DFT-PBEsol run on SrRuNiSi2 (I-4m2) (remark: without LO-TO splitting) finished: top zone-centre optical mode = 401 1/cm
BEEF-vdW run on Mg4PtAgGe2 (P-6m2) finished: DOS near E_F (about ±0.2 eV) = 0.372 states/eV per atom
DFT-HSE06 run on lanthanum platinum germanide (LaPtGe3) (I4mm, #107), ε_[001] = -1.5%, uniaxial finished: theoretical bandgap = 0.00 eV
SevenNet-l3i5 (machine-learned potential) run on cesium sodium lead fluoride (CsNaPbF6) (P312, #149) finished: bulk modulus B = 16 GPa
DFT-PBEsol run on barium magnesium telluride (BaMg3Te4) (Pm-3m, #221) (remark: doubtful: the cell and its end members may not have kept one structure) finished: mixing enthalpy with respect to Fm-3m BaTe and Fm-3m MgTe = 219.3 meV/atom
PET-OMat-S (machine-learned potential) run on Cu2InGaSeS3 (Cm, #8) finished: atomic volume = 21.2 Å³/atom
DFT-PBEsol run on BaPdCuSi (R3m) finished: Θ_D (elastic) = 236.7 K
DFT-r2SCAN run on nickel indium germanide (Ni4InGe3) (Im-3m, #229) finished: volumetric mass density = 8.868 g/cm^3, average distance from each atom to its closest neighbor = 2.584 Å, a-axis lattice constant = 5.968 Å, mean In-site bond distance (CN = 8) = 2.584 Å
DFT-PBEsol run on K2Rb2SeTe (R3m) finished: bulk modulus B = 15 GPa
DFT-PBEsol run on yttrium scandium indium nitride (YSc2In2N5) (Imm2, #44) (remark: doubtful) finished: average high-frequency dielectric constant = 9.502, Tr(κ_L)/3 at 300 K = 7.598 W m-1 K-1, direction-averaged lattice contribution to the thermal conductivity at 300 K with every element isotopically pure = 7.600 W m-1 K-1, isotropically averaged refractive index n(λ → ∞) = 3.083
DFT-r2SCAN run on zinc cadmium mercury selenide (ZnCd2HgSe4) (Cm, #8) finished: average electron effective mass = 0.07 m_0
DFT-PBEsol run on potassium silver thorium sulfide (K2Ag2ThS4) (C2/m, #12) finished: theoretical bandgap = 1.45 eV
MACE-MPA-0+D3(BJ) (machine-learned potential) run on cadmium scandium oxide (CdSc2O4) (Fd-3m, #227) finished: Poisson's ratio (Voigt–Reuss–Hill average) = 0.342, polycrystalline P-wave velocity = 6.607 km s⁻¹, polycrystalline transverse sound velocity = 3.239 km s⁻¹, Θ_D (elastic) = 460.3 K
HLE16 run on cesium cadmium phosphide (CsCdP) (P-6m2, #187) (remark: doubtful) finished: reciprocal of the direction-averaged inverse hole effective mass = 0.275 m_0
TM run on calcium lead oxide (Ca4PbO5) (I4/m, #87) finished: atomic volume = 14.7 Å³/atom
DFT-HSE06 run on Ba-Zn-Ga compound BaZnGa (P63/mmc, #194), lattice parameters set to SrZnGa values (remark: doubtful: it relaxed to a cell whose proportions differ from the given one's by over 8%) finished: theoretical bandgap = 0.00 eV
DFT-PBEsol run on K2CaIBr3 (Cm) finished: static relative permittivity = 7.7
DFT-PBEsol run on aluminum indium oxide (Al7InO12) (Pm, #6) (remark: doubtful) finished: reciprocal of the direction-averaged inverse hole effective mass = 3.243 m_0
PBE0-1/3 run on HfSSe (P3m1, #156), (0001) in-plane biaxial strain of -1.6% finished: theoretical direct gap E_g,dir = 2.921 eV
SevenNet-l3i5 (machine-learned potential) run on V2Fe (P-3m1), at 2.5 GPa finished: atomic volume = 12.2 Å³/atom
DFT-HSE06 run on Si2C3 (I-4m2, #119) finished: theoretical direct gap E_g,dir = 2.531 eV
DD-RSH-CAM run on strontium platinum oxide (SrPtO3) (P6322, #182) finished: theoretical bandgap = 5.44 eV
PET-OMAD-S (machine-learned potential) run on Pt-Cu-Al compound Pt2CuAl (Cmmm, #65) finished: bulk modulus B = 198 GPa
DFT-PBEsol run on cesium gold fluoride (CsAuF4) (Immm, #71) finished: atomic volume = 19.1 Å³/atom
HSE06+D3(BJ) run on Sn2GeSe6 (R-3) finished: formation energy per atom = -0.35 eV/atom
DFT (LDA) run on AsSeCl (C2/m, #12) finished: average electron effective mass = 0.29 m_0
MACE-MPA-0 (machine-learned potential) run on titanium manganese rhodium germanide (TiMnRhGe) (F-43m, #216), +1.6% biaxial strain parallel to (001), zero out-of-plane strain finished: total energy per atom referenced to zero strain = 7.583 meV/atom, avg. in-plane stress (+ = tension) = 5.239 GPa
HSE12s+SOC run on Ba2MgIn3 (Cm), at 0.5 GPa finished: atomic volume = 32.7 Å³/atom
MACE-MPA-0 (machine-learned potential) run on zirconium cobalt selenide (Zr6CoSe2) (P-62m, #189) finished: bulk modulus B = 143 GPa
r2SCAN+D3(BJ)-ATM run on Sc-Pd-Li compound Sc2PdLi (Immm, #71) finished: atomic volume = 18.1 Å³/atom
HSEsol run on TaRuCoPt (P2/m) finished: DOS near E_F (about ±0.4 eV) = 0.305 states/eV per atom
WC run on CuS (F-43m) finished: DOS near E_F (about ±0.2 eV) = 0.792 states/eV per atom, average v_F = 5.097 10⁵ m/s